- monoclinic HfO2 (P21/c), La on Hf's site next to Nb on Hf's site, charge +2, spin 1, about C1 symmetry, nucleus: Hf with 7 O at 2.00 to 2.42 Å, 7.44 Å from the atom with the most spin: PBEsol on HSE06 geometries (remark: the isotropic part lacks core polarization) ¹⁷⁷Hf Fermi contact hyperfine interaction -8.35 MHz, ¹⁷⁷Hf dipolar HFC A_dip (A∥ = A_iso + 2A_dip) 0.62 MHz
- α-quartz SiO2, complex formed by hafnium at the silicon position and hafnium at the silicon position (HfSi–HfSi), charge -1, spin 1/2, about C1 symmetry, nucleus: Hf with 4 O at 1.93 to 1.96 Å, part of the defect, 3.04 Å from the atom with the most spin: DFT-HSE06 (remark: hardly checked against measurements for such a metal; the orbital term is left out, and may be large; the isotropic part lacks core polarization) ¹⁷⁷Hf Fermi contact hyperfine interaction 178 MHz, ¹⁷⁷Hf dipolar HFC A_dip (A∥ = A_iso + 2A_dip) 15.7 MHz